DFT results

Q: What does optB88-vdW//r²SCAN+rVV10 give for HfCl4 adsorbed on a full inhibitor layer of butanethiol (bound by BuSH → C4H9S* + ½ H2; 5.7 per nm²) on Ru(0001) with O adatoms occupying 25% of the hcp hollow sites in a (2×2) array (lateral cell area: 1.76 nm²) (remark: not checked against measurements)?
A: The adsorption energy of the intact molecule, negative when bound is -0.45 eV.

Q: What does optB88-vdW//r²SCAN+rVV10 give for tris(methylcyclopentadienyl)yttrium adsorbed on a full inhibitor layer of aniline (bound by aniline + OH* → C6H6N* + H2O; 4.2 per nm²) on a-HfO₂ (6.7 OH/nm²) (lateral cell area: 1.19 nm²) (remark: not checked against measurements; one patch of a glass that a learned potential made)?
A: The adsorption energy of the intact molecule, negative when bound is -1.11 eV.